{"compound": "V₄₇MgN₂₄", "space_group": "Cm, no. 8", "method": "DFT-PBEsol", "bulk modulus B_0 [GPa]": 284}
{"compound": "YHfN2", "space_group": "I41/amd", "method": "DFT-r2SCAN", "atomic volume [A^3/atom]": 13}
{"compound": "Sn₃Zr₅O(112̄2) surface", "space_group": "P6₃/mcm, no. 193", "method": "DFT-PBEsol", "E_vac − E_F [eV]": 3.9}
{"compound": "Tc₃Zr₃SiP₂", "space_group": "P6̄2m, no. 189", "method": "DFT-r2SCAN", "shear modulus μ [GPa]": 117, "Young's modulus (Y) [GPa]": 297}
{"compound": "Hf₃Sr₂S₈", "space_group": "C2/m, no. 12", "method": "DFT-r2SCAN", "formation enthalpy [eV/atom]": -2.0}
{"compound": "CdMg₃S₄(331) surface", "space_group": "P4̄3m, no. 215", "method": "DFT-r2SCAN", "surface formation energy [J/m^2]": 0.8}
{"compound": "L10 PdCo(100) surface", "method": "DFT-r2SCAN", "surface formation energy [J/m^2]": 2.0}
{"compound": "In₇BiSb₂₄S₄₈", "space_group": "Cm, no. 8", "method": "HSE06+D3", "formation enthalpy [eV/atom]": -0.3}